Calculated properties

We ran PET-OMat-S (machine-learned potential) on scandium vanadium arsenide (ScVAs2) [R-3m] and found that its E_f is -0.75 eV/atom.

When Ta2O5 [Cmmm] is calculated with WC (remark: doubtful: it includes the strain energy of another functional's geometry), the E_f is -2.85 eV/atom. Measurements on Ta2O5 (phase not stated) find a formation enthalpy of -2100 kJ/mol (298 K).

We ran r2SCAN+rVV10 on TiTaSe2Te2 [P-6m2] and found that its E_f is -0.78 eV/atom.

When Sb2S2Te [I4/mmm] is calculated with PBE+D3 (remark: doubtful: it includes the strain energy of another functional's geometry), the E_f is -0.03 eV/atom.

When yttrium indium nitride (YInN2) [P3m1] is calculated with PBEsol, the E_f is -0.84 eV/atom.

We ran rSCAN on HfWCSi [R3m] (remark: doubtful: it includes the strain energy of another functional's geometry) and found that its E_f is -0.34 eV/atom.

When WMoO6 [P4mm] is calculated with LDA, the E_f is -2.38 eV/atom.

We ran PET-OMat-S (machine-learned potential) on ellisite (Tl3AsS3) [R3m] and found that its E_f is -0.32 eV/atom.

When intermetallic FeNi [Pm-3m] is calculated with r2SCAN (remark: doubtful: it includes the strain energy of another functional's geometry), the E_f is 0.05 eV/atom.

When GeBiSb3Te7 [P3m1] is calculated with PET-OMAD-S (machine-learned potential) (remark: doubtful: it includes the strain energy of another functional's geometry), the E_f is -0.14 eV/atom.

When ZrSiGe2 [P3m1] is calculated with PBEsol (remark: doubtful: it includes the strain energy of another functional's geometry), the E_f is 0.21 eV/atom.

When chromium molybdenum oxide (CrMo3O12) [Pm] is calculated with rev-vdW-DF2, the E_f is -1.97 eV/atom.

We ran r2SCAN+D3(BJ)-ATM on copper bismuth chloride (CuBiCl4) [C2/m] and found that its E_f is -0.91 eV/atom.

When scandium iridium silicide (ScIrSi3) [I4mm] is calculated with RPBE, the E_f is -0.59 eV/atom.

When Ti3Ni2Ga6 [Pmmn] is calculated with PBE, the E_f is -0.43 eV/atom.

When intermetallic IrCo2 [C2/c] is calculated with MACE-MPA-0 (machine-learned potential), the E_f is 0.02 eV/atom.

When aluminum magnesium zinc sulfide (Al4MgZnS8) [F-43m] is calculated with MACE-MPA-0 (machine-learned potential), the E_f is -1.10 eV/atom.

When ordered InSb0.5P0.5 [P-4m2] is calculated with r2SCAN+D3(BJ)-ATM, the E_f is -0.23 eV/atom.

When rhenium chromium oxide (ReCrO4) [Immm] is calculated with PBEsol (remark: doubtful: it includes the strain energy of another functional's geometry), the E_f is -1.87 eV/atom.

We ran PBEsol on HfZrWMo3 [R3m] and found that its E_f is -0.14 eV/atom.

When bismuth scandium oxide (BiScO3) [Pm-3m] is calculated with MACE-MPA-0 (machine-learned potential), the E_f is -2.19 eV/atom.

We ran r2SCAN on Hf2SnGeO8 [Immm] (remark: doubtful: it includes the strain energy of another functional's geometry) and found that its E_f is -2.84 eV/atom.

When kesterite Cu2HgSnSe4 is calculated with LDA (remark: doubtful: it includes the strain energy of another functional's geometry), the E_f is -0.22 eV/atom.

We ran MACE-MPA-0 (machine-learned potential) on tin sulfide (SnS2) [P4_2/mnm] (remark: doubtful: it includes the strain energy of another functional's geometry) and found that its E_f is -0.18 eV/atom. Experimentally, SnS2 (P-3m1) has a formation enthalpy of -36.7 kcal/mol (298 K).

When hafnium zirconium niobium sulfide (HfZrNb2S8) [C2/m] is calculated with PET-OMAD-S (machine-learned potential), the E_f is -1.30 eV/atom.

We ran PET-OMat-S (machine-learned potential) on intermetallic CoCu2Pd3In6 [P2/m] and found that its E_f is -0.25 eV/atom.

We ran PET-MAD-S 1.6 (machine-learned potential) on AuNbCGe [R3m] and found that its E_f is 0.21 eV/atom.

When gold bismuth chloride (AuBiCl4) [Cmmm] is calculated with PBE+D3(BJ), the E_f is -0.68 eV/atom.

When indium gallium thallium antimonide (In2Ga3TlSb6) [Pmm2] is calculated with r2SCAN (remark: doubtful: it includes the strain energy of another functional's geometry), the E_f is -0.16 eV/atom.

We ran SCAN on LuCrAsS [P4/nmm] (remark: doubtful: it includes the strain energy of another functional's geometry) and found that its E_f is -1.07 eV/atom.

We ran LDA on lead zinc sulfide (PbZnS2) [P-6m2] and found that its E_f is -0.36 eV/atom.

When ordered Ta0.5Nb0.5Si [R-3m] is calculated with optB86b-vdW (remark: doubtful: it includes the strain energy of another functional's geometry), the E_f is -0.12 eV/atom.